V in Im-3m, at 12 GPa; LDA; mean density of states in a window of roughly ±0.2 eV centred on EF 1.583 states/eV per atom; mean Fermi velocity ⟨vF⟩ 4.465 10⁵ m/s; free-carrier plasma energy averaged over all directions 9.236 eV; ⟨ρλ⟩ (orientational average) 3.097 10⁻¹⁶ Ω m²; vs expt.: V (Im-3m) at ambient pressure: plasma energy = 5.29 eV (from infrared Drude fit, optical)
Ti2AlC MAX phase; PBE; mean density of states in a window of roughly ±0.2 eV centred on EF 0.336 states/eV per atom